Mo2SSe2Te, antimony at the tellurium position in a sheet, 12.5% Sb | PBEsol | cell spin magnetic moment 1 μ_B | largest single-site spin moment (m_max) 0.180 μ_B
O6ScY3 (R-3, no. 148), vanadium at the yttrium position, 1 in 12 | r²SCAN | cell spin magnetic moment 2 μ_B | largest single-site spin moment (m_max) 1.667 μ_B
Bi3InSe6 (Cm, no. 8), hafnium at the bismuth position (site 1 of 3), 1 in 9 | r2SCAN+D3(BJ)-ATM (remark: doubtful) | cell spin magnetic moment 0.996 μ_B
γ-GaSe (R3m, no. 160), ruthenium at the gallium position (site 2 of 2), 1 in 14 | r2SCAN+D3(BJ) | cell spin magnetic moment 1 μ_B | largest single-site spin moment (m_max) 0.628 μ_B
BrEuI (Pnma, no. 62), neutral interstitial iodine, 24-atom cell | HISS | cell spin magnetic moment 55 μ_B | largest single-site spin moment (m_max) 6.958 μ_B
F3Na2O4SV (P-1, no. 2), neutral oxygen vacancy (site 1 of 4), 44-atom cell | r2SCAN+D3(BJ) | cell spin magnetic moment 8 μ_B | largest single-site spin moment (m_max) 1.635 μ_B
F5MgMo (C2/c, no. 15), sodium at the magnesium position, 1 in 4 | PBEsol (remark: not the ground state) | cell spin magnetic moment 11 μ_B | largest single-site spin moment (m_max) 1.785 μ_B
BaO5SiZr (C2/c, no. 15), neutral zirconium vacancy, 32-atom cell | r²SCAN | cell spin magnetic moment 4 μ_B | largest single-site spin moment (m_max) 1.228 μ_B
M-type LuTaO4 (C2/c), P substituting for O (4-fold site), 3.12% P | PBEsol | cell spin magnetic moment 1 μ_B | largest single-site spin moment (m_max) 0.383 μ_B
AlLaO8Ta2 (Cm, no. 8), fluorine at the oxygen position (site 4 of 8), 12.5% F | HSE06 (remark: doubtful) | cell spin magnetic moment 0.333 μ_B | largest single-site spin moment (m_max) 0.177 μ_B
As2K2PbSn (P3m1, no. 156), neutral arsenic-on-tin antisite, 24-atom cell | LDA (remark: doubtful) | cell spin magnetic moment 0.079 μ_B | largest single-site spin moment (m_max) 0.025 μ_B
CaO3Sr2 (P-3m1, no. 164), rubidium at the strontium position, 1 in 8 | r²SCAN | cell spin magnetic moment 1 μ_B | largest single-site spin moment (m_max) 0.141 μ_B